Computed values

- BN in F-43m, Cr on B's site, charge -1, spin 2, about Cs symmetry, nucleus: B with 4 N at 1.50 to 1.58 Å, 2.61 Å from the atom with the most spin: HSE06 (remark: in a test radical the isotropic part was over 25% off the all-electron value) ¹¹B Fermi contact term A$_{iso}$ 4.14 MHz, dipolar hyperfine coupling T of ¹¹B (A∥ = a$_{iso}$ + 2T) 1.15 MHz